{"compound": "Zr3Al3C5 (0001) on HfRu (111)", "method": "r2SCAN+rVV10", "work of interfacial separation [J m-2]": 3.36, "d_min (film–substrate) [Å]": 1.92, "contact potential Vc [eV]": 0.561}
{"compound": "Pm-3m Pd3Sn(100) on Fm-3m KF(100)", "method": "r2SCAN+rVV10", "remark": "this method failed a lab check: work of separation", "work of interfacial separation [J m-2]": 0.444}
{"compound": "Nb(110) on NaTaO3(001) (orthorhombic perovskite structure)", "method": "r2SCAN+rVV10", "remark": "this method failed a lab check: a work of adhesion's change between two substrates", "work of separation (WoS) [J m-2]": 1.91, "interfacial work of adhesion (bounded above by 2γ of the metal) [J m-2]": 1.91, "Young contact angle θY [deg]": 103}
{"compound": "Pm-3n Mo3Ge(110) on F-43m BeTe(110)", "method": "r2SCAN+rVV10", "remark": "this method failed a lab check: work of separation", "work of interfacial separation [J m-2]": 2.16}
{"compound": "SrHg (100) on CaH2 (011)", "method": "r2SCAN+rVV10", "remark": "this method failed a lab check: work of separation", "work of interfacial separation [J m-2]": 0.713}
{"compound": "In (101) on NbRh3 (100)", "method": "r2SCAN+rVV10", "work of interfacial separation [J m-2]": 3.53, "d_min (film–substrate) [Å]": 2.68, "contact potential Vc [eV]": -0.617}
{"compound": "LaMg2 (100) on PdSi (101)", "method": "r2SCAN+rVV10", "work of interfacial separation [J m-2]": 2.63, "d_min (film–substrate) [Å]": 2.59, "contact potential Vc [eV]": -2.03}
{"compound": "InN (10-10) on Sm2O2S (0001)", "method": "r2SCAN+rVV10", "work of interfacial separation [J m-2]": 1.36, "d_min (film–substrate) [Å]": 2.21, "interfacial dipole shift [eV]": 0.814}
{"compound": "PdSi (101) on Cu (111), lattice match 2", "method": "r2SCAN+rVV10", "work of interfacial separation [J m-2]": 2.84, "d_min (film–substrate) [Å]": 2.39, "contact potential Vc [eV]": -0.106}
{"compound": "cubic C (100) on NaF (100)", "method": "r2SCAN+rVV10", "work of interfacial separation [J m-2]": 0.246, "d_min (film–substrate) [Å]": 3.05, "interfacial dipole shift [eV]": 0.244}
{"compound": "Hf3AlN (010) on TiSb2 (101)", "method": "r2SCAN+rVV10", "work of interfacial separation [J m-2]": 3.31, "d_min (film–substrate) [Å]": 2.90, "contact potential Vc [eV]": -0.0653}
{"compound": "InGaAs2 (100) [zincblende (110)] on cubic CdS (110)", "method": "r2SCAN+rVV10", "work of interfacial separation [J m-2]": 1.31, "d_min (film–substrate) [Å]": 2.54, "interfacial dipole shift [eV]": -0.330}
{"compound": "TiSe2 (0001) on Au (111)", "method": "r2SCAN+rVV10", "work of interfacial separation [J m-2]": 0.840, "d_min (film–substrate) [Å]": 2.65, "contact potential Vc [eV]": 0.207}
{"compound": "ZnGa2Se4 (100) on BaO (100)", "method": "r2SCAN+rVV10", "work of interfacial separation [J m-2]": 0.291, "d_min (film–substrate) [Å]": 3.26, "interfacial dipole shift [eV]": 0.984}
{"compound": "ScSi (111) on Ti2AlN (0001)", "method": "r2SCAN+rVV10", "work of interfacial separation [J m-2]": 3.66, "d_min (film–substrate) [Å]": 2.53, "contact potential Vc [eV]": -0.756}
{"compound": "Sr (111)/N-terminated Ti3AlN (001) interface", "method": "r2SCAN+rVV10", "work of separation (WoS) [J m-2]": 1.37, "Young contact angle θY [deg]": 0, "interfacial separation [Å]": 2.53}
{"compound": "CaCd2Sb2 (10-11) on MgO (100)", "method": "r2SCAN+rVV10", "work of interfacial separation [J m-2]": 0.413, "d_min (film–substrate) [Å]": 2.40, "interfacial dipole shift [eV]": 0.639}
{"compound": "PrHg (100) on NaMgAs (001)", "method": "r2SCAN+rVV10", "remark": "this method failed a lab check: work of separation", "work of interfacial separation [J m-2]": 0.746}
{"compound": "InGaSb2 (001) [zincblende (100)] on SiS2 (010)", "method": "r2SCAN+rVV10", "work of interfacial separation [J m-2]": 0.162, "d_min (film–substrate) [Å]": 3.36, "interfacial dipole shift [eV]": 0.209}
{"compound": "Pnma Cd2GeAs4(100) on Fm-3m Rb2TeCl6(111), fit 2", "method": "r2SCAN+rVV10", "work of interfacial separation [J m-2]": 0.284, "d_min (film–substrate) [Å]": 2.80, "interfacial dipole shift [eV]": 0.693}
{"compound": "SrMg2Sb2 (10-11) on AlTaO4 (010)", "method": "r2SCAN+rVV10", "work of interfacial separation [J m-2]": 0.998, "d_min (film–substrate) [Å]": 1.96, "interfacial dipole shift [eV]": -0.0570}
{"compound": "GdSb (100) on CoSi2 (111)", "method": "r2SCAN+rVV10", "work of interfacial separation [J m-2]": 1.61, "d_min (film–substrate) [Å]": 2.67, "contact potential Vc [eV]": -1.13}
{"compound": "Bi (0001)/MgF2 (101) interface", "method": "r2SCAN+rVV10", "remark": "this method failed a lab check: a work of adhesion's change between two substrates", "work of separation (WoS) [J m-2]": 0.220, "interfacial work of adhesion (bounded above by 2γ of the metal) [J m-2]": 0.219, "Young contact angle θY [deg]": 107}
{"compound": "R-3m Ba3Nb2O8(0001) on P-3m1 La2O2Se(0001), fit 2", "method": "r2SCAN+rVV10", "work of interfacial separation [J m-2]": 0.584, "d_min (film–substrate) [Å]": 2.43, "interfacial dipole shift [eV]": -2.04}